DFT results

compound; case; functional; remark; initial-state Zn 1s binding-energy shift (relative to its element's mean in the defect-free film) [eV]; initial-state Zn 1s binding-energy shift (relative to the same atom without the defect) [eV]
a-GaZnO (Ga:Zn = 2:1); "Zn atom (neighbours O at 1.87, 1.89 and 1.91 Å; nearest metal Ga at 2.91 Å; 3.47 Å from the defect) at an O vacancy (charge +2; the missing O was bonded to 3 Ga; nearest metals Ga at 1.9 Å, Ga at 1.9 Å, Ga at 2.1 Å, Ga at 3.2 Å and Zn at 3.5 Å)"; r²SCAN; "not checked against measurements; a learned potential made the glass; includes a lasting rearrangement of the glass; without the cell's charged background, about 0.2 eV higher per unit of positive charge; with the core hole its sign may differ"; 0.70; 0.94
a-GaZnO (Ga:Zn = 1:2); "Zn atom (bonded to 3 O; to 4 O without the defect; 1.86 Å from the defect) at an O vacancy (charge 0; the missing O was bonded to 1 Ga and 3 Zn; nearest metals Zn at 1.7 Å, Zn at 1.8 Å, Zn at 1.9 Å, Ga at 3.0 Å and Zn at 3.2 Å)"; r²SCAN; "not checked against measurements; a learned potential made the glass; includes a lasting rearrangement of the glass; with the core hole its sign may differ"; 0.17; 0.53